crystal & symmetry & system & functional & remark & result \\
\hline
oxygen diffusion along the Σ11 (113)[1-10] symmetric tilt grain boundary in face-centered cubic copper & - & - & PBEsol & the same calculation in r2SCAN missed its lab check & segregation energy from the energetically most favorable site in bulk copper (negative if exothermic) -0.73 eV \\
CH2CHCC adsorbed on Al/Ir-terminated IrAl(110) & - & - & rev-vdW-DF2 & - & shortest C–Ir bond length between adsorbate and surface 1.96 angstrom; shortest C–Al bond length between adsorbate and surface 2.18 angstrom; maximum C–C bond distance in the adsorbate 1.51 angstrom; longest carbon-hydrogen bond length in the adsorbate 1.10 angstrom \\
freestanding (112)-oriented tetragonal ZrO$_{2}$ (P42/nmc) thin film with a thickness of 8 cation layers & - & indexed with a = 3.6 Å, b = 3.6 Å, c = 5.2 Å, clean slab biaxially strained by -3% & PBEsol on r²SCAN+rVV10 geometries & not checked against measurements & energy of the equally strained parent crystal relative to the unstrained bulk monoclinic (P21/c) phase 127.3 meV per cation \\
PZT 50/50 (Pb$_{2}$ZrTiO$_{6}$) & R3m & As replacing Zr & DD-RSH-CAM & - & nearest-neighbour As–O distance, charge state +1 1.77 angstrom; As dopant offset from the lattice site at q = +1 0.28 angstrom; nearest-neighbour As–O distance, charge state -1 1.77 angstrom; As dopant offset from the lattice site at q = -1 0.36 angstrom \\
6-atom Pd nanocluster on the CH$_{3}$-capped Si(111) surface, one CH$_{3}$ per top Si atom & - & most stable cluster geometry obtained, surface reaction not included & rev-vdW-DF2 & the same calculation in r2SCAN+rVV10 missed its lab check; may include a change of the surface itself; an atom lies within the surface; a much lower form may have been missed; rests on an intact structure that is metastable against reacting with the surface & fragmentation energy, N → 4 + 2 atoms, both fragments adsorbed 2.40 eV \\
amorphous HfO2 with 6.7 OH per nm² & - & reaction O-H* + Hf(NMe2)4 → O-Hf(NMe2)3* + HNMe2 (Hf(NMe2)4 = tetrakis(dimethylamido)hafnium) at a full inhibitor layer of aniline (bound by aniline + OH* → C6H6N* + H2O; 4.2 per nm²), less one molecule per cell,, 1.19 nm² cell, gas at 10 Pa & transition-state theory on HSE06-D3(BJ)//r²SCAN+rVV10 & not checked against measurements; a surface atom is drawn up, over an unknown barrier; an unconfirmed saddle; one patch of a glass that a learned potential made; with estimated vibrations & log10 of the site-normalized net reaction rate in s⁻¹ at 150 °C, with competing channels neglected -10.7; log10 of the site-normalized net reaction rate in s⁻¹ at 250 °C, with competing channels neglected -9.8; log10 of the site-normalized net reaction rate in s⁻¹ at 350 °C, with competing channels neglected -9.2 \\
the reaction TiCpCl* → Ti(Cp)* + Cl* on Si-terminated TiSi(210) (axes b < c < a) & - & - & harmonic transition-state theory on RPBE//rev-vdW-DF2 & - & lg(k$_{fwd}$/s⁻¹) at 200 °C 5.5; lg(k$_{fwd}$/s⁻¹) at 300 °C 7.0; lg(k$_{fwd}$/s⁻¹) at 400 °C 8.1; log10 of the reverse rate constant in s⁻¹ at 300 °C, per site at unit coverages 13.1 \\
germanium (Ge) & - & substitutional C, neutral defects, 1 × 10²⁰ cm⁻³, 300 K, RTA & PBEsol (partly with r²SCAN force constants) + T-matrix and Boltzmann transport & the same calculation in r2SCAN missed its lab check; the host's gap nearly or wholly closes in this functional; sensitive to a small gap between the defect's levels & phonon frequency at 50% thermal conductivity accumulation 1.1 THz; phonon mean free path at 50% cumulative thermal conductivity 700 nm \\
pseudomorphic Ni/Ag(111) & - & - & PBEsol & the same calculation in r2SCAN+rVV10 missed its lab check on wetting & layer 1 addition energy per atom, relative to the equilibrium bulk metal (negative: wets) 1.17 eV; energy per atom to add ML 2, referenced to strain-free bulk metal 0.34 eV; energy per atom to add ML 3, referenced to strain-free bulk metal 0.48 eV; Δγ = (E$_{ML}$/sub − E$_{sub}$ − N E$_{bulk}$)/A 2.63 J m⁻²; per-atom atomization energy of the first adsorbed monolayer, to free atoms and the bare substrate 4.29 eV; energy per film atom to move the first monolayer from on top of the substrate to just below its top layer -0.48 eV \\
gas-phase dissociative electron attachment e⁻ + TiCl3(NEtMe) → TiCl2(NEtMe) + Cl⁻ & - & - & PBE0-D3(BJ)//ωB97X-D3(BJ) & not checked against measurements & thermodynamic threshold (T = 0 K) 0.59 eV \\
clean (100) surface of TiN & - & tris(dimethylamino)(methyl)silane adsorbed, 1.16 nm² surface unit cell, gas-phase pressure of 10 Pa & transition-state theory on rev-vdW-DF2//r²SCAN+rVV10 & not checked against measurements & log10(θ) at adsorption-desorption equilibrium for the intact molecule, 250 °C, reactions ignored -8.6 \\
gas-phase dissociation SnH3(tBu) → SnH3 + tBu & - & - & B2GP-PLYP-D3(BJ)//ωB97X-D3(BJ) & not checked against measurements & BDE at 0 K 2.54 eV \\
reaction NH* → H* + N* on Sc/Si-terminated ScSi(010) (axes c < a < b) & - & - & rev-vdW-DF2 & this method missed its lab check; the program warned about an electronic state & activation energy from the adsorbed reactant 1.32 eV \\
O$_{2}$/Ir(111) with 1.2 EtCp nm⁻² preadsorbed & - & cell cross-section 1.61 nm^2 & optB88-vdW//rev-vdW-DF2 & the same calculation in rev-vdW-DF2 missed its lab check on clean surfaces; the clean surface's cell may differ in width & change in adsorption energy relative to the clean surface (positive = weaker binding) -0.18 eV \\
Si_2O≡Si dangling bond near the Si(001)/SiO$_{2}$ interface & - & 1.2 Å into the Si from interface 1, total charge 0, reaction: Si-H + H2O → Si-OH + H2 & HSE06 + transition-state theory with a kT/h prefactor & one path at one site in one model; not checked against measurements & common logarithm of the forward rate coefficient in s⁻¹, with zero-point correction, at 125 °C -2.4; common logarithm of the forward rate coefficient in s⁻¹, with zero-point correction, at 400 °C 4.1 \\
a stack of SiO2 on the polar faces of 4H-SiC & - & interface 2, the C face, (000-1), of 4H-SiC against SiO2 & HISS & one small model of the interface; the same calculation in HSE06 missed its lab check & valence band offset (VBM of 4H-SiC less that of amorphous SiO2) 2.66 eV; conduction band offset (CBM of amorphous SiO2 less that of 4H-SiC) 2.21 eV \\
GeH$_{4}$ on Ru(0001) precovered with 0.25 ML O in hcp sites, (2×2) cell & - & coverage 0.99 per nm², reacted: split into GeH3 (on Ru) and H (on Ru), 1 Ge-H bond opened & RPBE & not checked against measurements & energy change on reactive adsorption of the gas-phase molecule (negative if exothermic) -1.03 eV \\
an O vacancy in amorphous InGaZnO4 of low density (4.75 g/cm³) & - & mean over samples, Fermi level at the conduction band minimum, against ½O2 & HISS & a learned potential made the glass; not checked against measurements & formation energy of the energetically most favourable site, charge +2 3.64 eV; formation energy of the energetically most favourable site, charge 0 2.74 eV \\
amorphous In-Ga-Zn-O (In:Ga:Zn = 1:4:1) & - & O atom (neighbours Ga at 1.86 Å (which has 3 O), Ga at 1.90 Å (5 O), Ga at 1.90 Å (4 O); 2.12 Å from the defect) at an O vacancy (charge +1; the missing O was bonded to 3 Ga; nearest metals Ga at 1.6 Å, Ga at 1.8 Å, Ga at 2.4 Å, Ga at 3.6 Å and Ga at 3.7 Å) & r2SCAN & not checked against measurements; a learned potential made the glass; this form is never the stable one in HSE06 & contact hyperfine parameter for O-17 -70.2 MHz; principal value of A(¹⁷O) with the smallest magnitude -58.7 MHz; principal ¹⁷O hyperfine coupling constant of intermediate magnitude -59.3 MHz; largest-magnitude ¹⁷O A-tensor principal component -92.4 MHz \\
wurtzite-structure AlN with 33.3% of its cation sites occupied by Sc & - & (0001) film, -1% biaxial strain, Al$_{32}$Sc$_{16}$N$_{48}$ SQS cell, homogeneous polarization switching via the h-BN-like structure & HSE06 on r²SCAN+rVV10 geometries & not checked against measurements & transition-state energy for polarization switching, relative to the initial polar state 296.8 meV per formula unit \\
CoCp(CO)2 adsorbed on β-Si3N4(0001) with 6.0 F and 6.0 NH per nm² & - & coverage 0.67 × 10¹⁴ cm⁻², molecular state & ωB97M-V//r²SCAN+rVV10 & not checked against measurements & E$_{ad}$ (negative values indicate attraction to the surface) -0.66 eV \\
8-formula-unit SrTiO$_{3}$ perovskite supercell with 1 La substituted for Sr and 1 N for O & - & most stable configuration found, fully relaxed, C2 symmetry, pseudocubic a ≤ b ≤ c & LDA & not checked against measurements; functionals disagree on whether it's polar; the cell is polar, so this may be a frozen ferroelectric's response; omits the quantum motion that keeps real SrTiO3 non-polar; includes local shifts around the defects & ionic contribution to the polarization based on formal charges 4.1 μC/cm² \\
AlN(0001), with NH2 on three in four of the top Al atoms and NH3 on the rest & - & reaction Ru(C6H6)(chd) → Ru(C6H6)* + chd (Ru(C6H6)(chd) = (benzene)(1,3-cyclohexadiene)ruthenium), 1.00 nm² cell, gas at 10 Pa & transition-state theory on optB88-vdW//r²SCAN+rVV10 & not checked against measurements; the polar slab has an unscreened field & E$_{a}$,des of the gaseous product at 250 °C (Arrhenius) 0.69 eV; common logarithm of k$_{des}$ in s⁻¹ for the volatile product at 250 °C 9.7 \\
hydroxylated (101) surface of α-cristobalite SiO$_{2}$, 4.9 OH nm⁻², all single silanols & - & reaction O-Si(nPr)(OMe)2* + H → O-Si(nPr)(OMe)* + MeOH (ligand's removal by a hydrogen atom; following O-H* + Si(nPr)(OMe)3 → O-Si(nPr)(OMe)2* + MeOH; the grafted Si is bonded to one O of the surface), periodic surface cell, 1.63 nm² & ωB97M-V//r²SCAN+rVV10 & not checked against measurements & E$_{a}$ (relative to the adsorbed state) 1.50 eV; saddle-point energy relative to the separated reactants 1.54 eV; reverse reaction barrier relative to the adsorbed product state 0.85 eV; overall activation energy, largest rise from any state to a later one, with desorption included 1.54 eV \\